{"compound": "monoclinic CoPtAl₅", "space_group": "Cm, #8", "method": "DFT (PBEsol)", "bulk modulus B_0 [GPa]": 126}
{"compound": "Ag2SnS2Se", "space_group": "Cmc21", "method": "DFT (PBEsol)", "bulk modulus B_0 [GPa]": 57}